O₂ interstitial in melt-quenched amorphous InGaZnO₄ (quench rate: 270 K/ps), mean over sites beside voids by HISS (remark: a learned potential made the glass; not checked against measurements, and a related check on crystals missed) => effective correlation energy U 0.54 eV
β-Ga2O3 (C2/m) with Mo on 4.17% of the Ga sites (1.6×10²¹ cm⁻³), periodic array of neutral dopants, site beside 6 O, at the undoped r2SCAN lattice, no spin-orbit coupling by r²SCAN (remark: not checked against measurements; one dopant per cell can't show mixed charge states) => number of delocalized host-band carriers per dopant atom 0.00
amorphous In-Ga-Zn oxide (In:Ga:Zn = 2:1:1), In atom (bonded to 5 O; 3.66 Å from the defect) at an O vacancy holding one H (charge -1; as H on metal; the missing O was bonded to 1 In and 2 Ga; nearest metals Ga at 1.8 Å, In at 2.1 Å, Ga at 2.7 Å, In at 3.2 Å and Zn at 3.3 Å) by r²SCAN (remark: such values missed their lab check, which had only other elements; a learned potential made the glass; it may ionize in a larger cell; metals trap two of the electrons, and in HSE06 such forms are almost never as stable as charge +1; includes a lasting rearrangement of the glass) => quadrupole coupling constant C_Q of ¹¹⁵In 279 MHz, asymmetry parameter η of the electric field gradient tensor 0.80
polar orthorhombic (Pca21) Hf0.5Zr0.5O2 with La on 3.12% of the cation sites and Ta on 3.12% of the cation sites, stress-free, one quasi-random Hf15Zr15LaTaO64 cell by r2SCAN+rVV10 (remark: not checked against measurements) => average high-frequency dielectric constant ε∞ 4.92
Tl₂Li₅ (R3̄m, no. 166), after r2SCAN structural relaxation by HSE06 + Boltzmann transport with a constant relaxation time (remark: the same calculation in r2SCAN missed its lab check on Hall coefficients for a constant mean free path; a component's sign depends on the scattering that is assumed) => ordinary Hall coefficient for B ∥ a and ωcτ ≪ 1 at 295 K (RH < 0 for electrons) -0.753 ×10⁻¹⁰ m³/C, normal Hall coefficient at 295 K in a weak magnetic field parallel to c (negative for n-type conduction) 1.90 ×10⁻¹⁰ m³/C, direction-averaged ordinary low-field Hall coefficient RH at 295 K (negative for electrons) 0.131 ×10⁻¹⁰ m³/C
gaseous Zr(NEtMe)2, name: bis(ethylmethylamido)zirconium by r2SCAN-D4//ωB97X-D3(BJ) (remark: not checked against measurements; a ground state's spin is unsure) => vertical IE 5.45 eV, adiabatic ionization potential with rearrangement of the cation 5.01 eV, EA_vert 0.23 eV, adiabatic EA 0.34 eV
reaction Al(CH3CH(CH2)CH3)2(EtCp)* → Al(CH3CH(CH2)CH3)2* + (EtCp)* on Al-terminated RuAl(100) by RPBE//rev-vdW-DF2 (remark: no saddle, and the path may rise further) => ΔE_max of the proposed path vs. adsorbed reactant 0.06 eV, maximum energy along the proposed reaction path, relative to the gas-phase reactant 0.15 eV
one added water molecule (whole or as two hydroxyls) in amorphous Ga-Zn oxide (Ga:Zn = 2:1), charge 0, as two hydroxyls, with O bonded to Ga at 1.87 Å, Zn at 2.12 Å, and O bonded to Ga at 1.92 Å, Zn at 2.05 Å, Zn at 2.16 Å by r²SCAN (remark: a learned potential made the glass) => highest harmonic wavenumber of the defect with the host atoms frozen 3503 1/cm, Bader charge averaged over those O atoms -1.29 e